{"formula": "amorphous In-Zn-O with In:Zn = 1:1", "case": "O atom (bonded to 2 In and 2 Zn; 2.75 Å from the defect) at interstitial H (charge -1; as H on metal; nearest metals In at 1.8 Å, Zn at 2.3 Å, Zn at 2.6 Å, Zn at 2.7 Å and In at 3.2 Å)", "xc": "LAK on r2SCAN geometries", "remark": "such values missed their lab check; a learned potential made the glass; usually not the lowest form at this charge", "¹⁷O quadrupolar coupling constant C_Q [MHz]": -1.48}
{"formula": "CuH* + * → Cu* + H* on Cu(111), with * a surface site", "xc": "harmonic transition-state theory on r2SCAN+rVV10//rev-vdW-DF2", "remark": "the same calculation in rev-vdW-DF2 missed its lab check on barriers", "log10 of the forward rate constant in s⁻¹ at 200 °C": 11.8, "log10 of the forward rate constant in s⁻¹ at 300 °C": 11.9, "log10 of the forward rate constant in s⁻¹ at 400 °C": 11.9, "common logarithm of the rate constant of the back reaction in s⁻¹ per site, at 300 °C and unit coverages": 10.5}
{"formula": "gaseous tmeda", "case": "name: tetramethylethylenediamine", "xc": "ωB97M-V without VV10//ωB97X-D3(BJ)", "total dipole moment [D]": 0.63, "average static electronic dipole polarizability [Å³]": 14.6}
{"formula": "gaseous ReH2⁻", "case": "quintet, anion of: rhenium dihydride", "xc": "ωB97X-D3(BJ)", "Re Hirshfeld charge [e]": -0.49, "partial charge per H atom (Hirshfeld) [e]": -0.26, "spin population (Hirshfeld) of the rhenium atom": 3.93, "Hirshfeld spin density on each hydrogen atom": 0.04}